First-principles data

When monoclinic CoSb2 in P2_1/c is calculated with DFT-PBE, the min. Co–1NN distance is 2.514 Å and the longest Co–X distance (X = first-shell neighbor) is 2.607 Å.
When Fe7Co in P2/m is calculated with DFT-PBE, the min. Co–1NN distance is 2.454 Å and the longest Co–X distance (X = first-shell neighbor) is 2.462 Å.
We ran DFT-r2SCAN on palladium platinum cobalt oxide (PdPt2Co3O6) in C2/m and found that its min. Co–1NN distance is 1.894 Å and its longest Co–X distance (X = first-shell neighbor) is 1.900 Å.
We ran DFT-PBE on MnFe2CoNi2 intermetallic in P2/m and found that its min. Co–1NN distance is 2.483 Å and its longest Co–X distance (X = first-shell neighbor) is 2.946 Å.
We ran DFT-PBE on Fe4Co2PtNi intermetallic in C2/m and found that its min. Co–1NN distance is 2.541 Å and its longest Co–X distance (X = first-shell neighbor) is 2.625 Å.
We ran DFT-PBE on Co2CuAl2 intermetallic in R-3m (-3.6% biaxial strain in the (0001) plane, other dimensions held) (remark: doubtful) and found that its min. Co–1NN distance is 2.426 Å.
We ran DFT-PBE on RuRhCo2 intermetallic in Cm and found that its min. Co–1NN distance is 2.522 Å and its longest Co–X distance (X = first-shell neighbor) is 2.651 Å.